Computed values

| Crystal | Case | Functional | Remark | net Ir deposition per ALD cycle at 300 °C [atoms/nm²] | net Ir deposition per ALD cycle at 400 °C [atoms/nm²] |
|---|---|---|---|---|---|
| thermal ALD of iridium from cyclopentadienylbis(ethylene)iridium(I) and H<sub>2</sub>O on Ir(100) | doses: 10 Pa for 2 s then 100 Pa for 10 s, with 5 s purges | a mean-field microkinetic model on r²SCAN+rVV10//rev-vdW-DF2 (worse than guessing on published processes) | this model missed its lab check; the model has no sink for the precursor's carbon, so any that stays limits growth; self-limited growth | 1.9 | 1.7 |